Computed values

Y2ScN3 [P-3m1], Mn on Sc's site by r²SCAN with HSE06 band edges (remark: further charges may be stable) -> unpaired electrons (charge +1) 3, unpaired electrons (charge 0) 4
silver(III) oxide (Ag₂O₃) [Fdd2], F_O, 8a (0, 0, 0.09) by r²SCAN with HSE06 band edges (remark: further charges may be stable) -> unpaired electrons (charge +1) 0.00, unpaired electrons (charge 0) 1
lithium orthoniobate (Li₃NbO₄) [I-43m], Oᵢ by r²SCAN with HSE06 band edges -> unpaired electrons (charge +2) 2, unpaired electrons (charge +1) 1, unpaired electrons (charge 0) 0.00, unpaired electrons (charge -2) 0.00
Ca2Sb2O7 [Imma], Li on Ca's site, site 4a at 0 0 0 by r²SCAN with HSE06 band edges (remark: further charges may be stable) -> unpaired electrons (charge 0) 1, unpaired electrons (charge -1) 0.00
TlAlGeS₃ [P2₁/m], Mn_Ge by r²SCAN with HSE06 band edges (remark: further charges may be stable) -> unpaired electrons (charge 0) 5, unpaired electrons (charge -2) 5
ordered BeTe₀.₇₅Se₀.₂₅ [P-4m2], Beᵢ by r²SCAN with HSE06 band edges (remark: further charges may be stable) -> unpaired electrons (charge +2) 0.00, unpaired electrons (charge +1) 1, unpaired electrons (charge 0) 0.00
Sr₂ZnN₂ [I4/mmm], Vac_Zn by r²SCAN with HSE06 band edges -> unpaired electrons (charge +3) 1, unpaired electrons (charge +2) 2, unpaired electrons (charge +1) 1, unpaired electrons (charge -2) 0.00
magnesium cyanamide (MgCN₂) [R-3m], Al_Mg by r²SCAN with HSE06 band edges -> unpaired electrons (charge +1) 0.00, unpaired electrons (charge 0) 1, unpaired electrons (charge -1) 0.00, unpaired electrons (charge -2) 1
CuSi₂P₃ [Cc], As_Si, 4a (0.48, 0.08, 0.5) by r²SCAN with HSE06 band edges -> unpaired electrons (charge +1) 0.00, unpaired electrons (charge 0) 1
BiScO3 [R3c], N on O's site by r²SCAN with HSE06 band edges (remark: further charges may be stable) -> unpaired electrons (charge +3) 0.00, unpaired electrons (charge 0) 1, unpaired electrons (charge -1) 0.00
titanite-type CaGe₂O₅ [C2/c], F_O, Wyckoff 4e, x = 0, y = 0.07, z = 0.25 by r²SCAN with HSE06 band edges -> unpaired electrons (charge +1) 0.00, unpaired electrons (charge 0) 1, unpaired electrons (charge -1) 0.00
Rb₂SrThS₄ [P2/m], Vac_Th by r²SCAN+rVV10 with HSE06 band edges (remark: further charges may be stable) -> unpaired electrons (charge +2) 0.00, unpaired electrons (charge +1) 1, unpaired electrons (charge 0) 0.00, unpaired electrons (charge -3) 1, unpaired electrons (charge -4) 0.00